At the r2SCAN-D4//ωB97X-D3(BJ) level, gaseous Fe(acac)3⁺ (triplet, cation of: tris(acetylacetonato)iron) (remark: the quintet is spin-contaminated, so the true gap may differ much; a ground state's spin is unsure) shows an electronic energy of the quintet relative to the triplet of 0.95 eV.